Calculated properties

## amorphous SiO₂ with 4.1×10¹⁴ OH/cm², reaction O-H* + Si2Cl6 → O-Si(SiCl3)Cl2* + HCl, 1.45 nm² cell, gas at 10 Pa
transition-state theory on HSE06-D3(BJ)//r²SCAN+rVV10 results
remark: r2SCAN+rVV10 missed its lab check on sticking probabilities; one patch of a glass that a learned potential made; the saddle may be that of another motion; the slab has a lower form
Arrhenius activation energy at 250 °C, relative to the adsorbed state: 0.89 eV
log10 of the first-order rate constant for reaction of the adsorbed species, in s⁻¹, at 250 °C: 2.8
log10 of the reverse rate constant in s⁻¹ at 250 °C: 0.9
base-10 logarithm of the reactive sticking coefficient, 250 °C: -5.9